Computed values

W2Mo (space group P-3m1, no. 164), biaxially strained by +1.5% in the (0001) plane
functional: SCAN
density of states within about 0.2 eV of the Fermi level: 0.450 states/eV per atom
mean Fermi velocity: 8.309 10⁵ m/s

NiSn (space group Pnma, no. 62), -2.25% strain along the [001] axis, no transverse cell relaxation
functional: DFT (PBEsol)
density of states within about 0.2 eV of the Fermi level: 0.284 states/eV per atom
energy relative to the unstrained cell: 2.865 meV/atom
uniaxial stress, positive in tension: -2.602 GPa

Co5Ni (space group P2/m, no. 10), biaxially strained by +1.5% in the (001) plane
functional: DFT (PBEsol)
density of states within about 0.2 eV of the Fermi level: 1.122 states/eV per atom
spin polarisation near the Fermi level: -73.38 %
largest spin moment on one atom: 1.673 μB
mean in-plane stress, positive in tension: 7.192 GPa

W4Nb (space group R-3m)
functional: DFT-LDA
density of states within about 0.2 eV of the Fermi level: 0.398 states/eV per atom

FePtNi3 (space group I4mm)
functional: DFT (PBEsol)
density of states within about 0.2 eV of the Fermi level: 1.317 states/eV per atom
spin polarisation near the Fermi level: -68.71 %
largest spin moment on one atom: 2.789 μB

tungsten mononitride (space group P63/mmc, no. 194)
functional: LAK
density of states within about 0.2 eV of the Fermi level: 0.289 states/eV per atom

RhCuAl4 (space group P4/mmm, no. 123), 3 GPa
functional: DFT (PBE)
density of states within about 0.2 eV of the Fermi level: 0.458 states/eV per atom

ScTaMgAs (space group Pmmn, no. 59)
functional: DFT (PBEsol)
density of states within about 0.2 eV of the Fermi level: 0.704 states/eV per atom